First-principles data

compound; case; theory; remark; adsorption energy E_ads (negative = exothermic) [eV]
PhSH adsorbed on amorphous HfO2 with 6.7 OH per nm²; molecular adsorbate, areal density 0.84 nm⁻²; r2SCAN+rVV10; "not checked against measurements; one small patch, and a learned potential made the glass"; -1.06